Calculated properties

CsPt₂Zn₂ in I4/mmm / r²SCAN+rVV10 / net spin moment 0.00 Bohr magnetons per atom
pyrochlore sodium antimonate / r2SCAN / net spin moment 0.00 Bohr magnetons per atom
SiNF in R3̄m / r²SCAN+D4 / net spin moment 0.00 Bohr magnetons per atom
KSrBi2O6 in R3 / r2SCAN / net spin moment 0.00 Bohr magnetons per atom